Crystal & Symmetry & Method & Result & measured \\
\hline
orthorhombic CaHfO3 & Pnma & DFT (r2SCAN) & ρ$_{calc}$ 6.98 g/cm3; energy above the lowest-energy combination of other phases -38 meV/atom; cohesive energy 7.05 eV per atom & - \\
Zr6C5Sb2 & P-3m1 & DFT (r2SCAN) & ρ$_{calc}$ 6.43 g/cm3; energy above the lowest-energy combination of other phases 20 meV/atom; cohesive energy 6.84 eV per atom; electronic density of states at the Fermi level N(E$_{F}$) 0.15 per eV per atom & - \\
tetragonal Y$_{2}$Bi$_{4}$O$_{8}$Te & P4$_{2}$/mcm, #132 & r²SCAN+rVV10 & ρ$_{calc}$ 6.83 g/cm3; energy above the lowest-energy combination of other phases 58 meV/atom; cohesive energy 4.99 eV per atom & - \\
trigonal YCuSe$_{2}$ & P3m1, #156 & DFT (r2SCAN) & ρ$_{calc}$ 5.59 g/cm3; energy above the lowest-energy combination of other phases 12 meV/atom & YCuSe2 (trigonal, P-3): density 5.57 g/cm³ (X-ray) \\
Nb6Ga5Ge2Si5 & Pmma & DFT (r2SCAN) & ρ$_{calc}$ 7.05 g/cm3; energy above the lowest-energy combination of other phases 18 meV/atom; cohesive energy 5.10 eV per atom; electronic density of states at the Fermi level N(E$_{F}$) 0.25 per eV per atom & - \\
cubic Ba$_{2}$CaOsO$_{6}$ & Fm$\bar{3}$m, #225 & DFT (PBEsol) & ρ$_{calc}$ 6.97 g/cm3; electronic density of states at the Fermi level N(E$_{F}$) 0.53 per eV per atom & - \\
trigonal BaSnGe & P3m1, #156 & DFT (r2SCAN) & ρ$_{calc}$ 5.68 g/cm3; energy above the lowest-energy combination of other phases 11 meV/atom; cohesive energy 3.69 eV per atom & - \\
orthorhombic La$_{4}$GeV$_{3}$O$_{16}$ & C222, #21 & r²SCAN+U & ρ$_{calc}$ 4.70 g/cm3; energy above the lowest-energy combination of other phases 60 meV/atom; electronic density of states at the Fermi level N(E$_{F}$) 0.25 per eV per atom & - \\
W3Mo3Ge2Si10 & P4mm & DFT (r2SCAN) & ρ$_{calc}$ 8.55 g/cm3; energy above the lowest-energy combination of other phases 17 meV/atom; cohesive energy 5.61 eV per atom; electronic density of states at the Fermi level N(E$_{F}$) 0.07 per eV per atom & - \\
hexagonal HfRe$_{3}$N$_{6}$ & P6$_{3}$/mcm, #193 & DFT (PBEsol) & ρ$_{calc}$ 12.13 g/cm3; energy above the lowest-energy combination of other phases -72 meV/atom; electronic density of states at the Fermi level N(E$_{F}$) 0.41 per eV per atom & - \\
monoclinic Fe$_{3}$CoAs$_{8}$ & P2/m, #10 & DFT (r2SCAN) & ρ$_{calc}$ 7.48 g/cm3; energy above the lowest-energy combination of other phases 6 meV/atom; cohesive energy 3.65 eV per atom; electronic density of states at the Fermi level N(E$_{F}$) 0.12 per eV per atom & - \\
cubic Ba$_{3}$InN & Pm$\bar{3}$m, #221 & DFT (r2SCAN) & ρ$_{calc}$ 5.12 g/cm3; energy above the lowest-energy combination of other phases 86 meV/atom; cohesive energy 3.18 eV per atom; electronic density of states at the Fermi level N(E$_{F}$) 0.67 per eV per atom & - \\
orthorhombic Ba$_{3}$Y$_{2}$Ag$_{2}$O$_{5}$Te$_{2}$ & Cmc2$_{1}$, #36 & DFT (r2SCAN) & ρ$_{calc}$ 6.33 g/cm3; energy above the lowest-energy combination of other phases 25 meV/atom; cohesive energy 5.31 eV per atom & - \\
trigonal Hf$_{4}$In$_{2}$C$_{3}$Bi$_{2}$ & P$\bar{3}$m1, #164 & r²SCAN+rVV10 & ρ$_{calc}$ 10.86 g/cm3; energy above the lowest-energy combination of other phases 44 meV/atom; cohesive energy 6.17 eV per atom; electronic density of states at the Fermi level N(E$_{F}$) 0.29 per eV per atom & - \\
tetragonal HfNi$_{15}$Cu$_{14}$H$_{16}$ & P4, #75 & DFT (r2SCAN) & ρ$_{calc}$ 8.78 g/cm3; cohesive energy 3.67 eV per atom; electronic density of states at the Fermi level N(E$_{F}$) 0.292 per eV per atom & - \\
Na2Si7As6 & C2/m & r²SCAN+rVV10 & ρ$_{calc}$ 3.31 g/cm3; energy above the lowest-energy combination of other phases 18 meV/atom; cohesive energy 3.85 eV per atom & - \\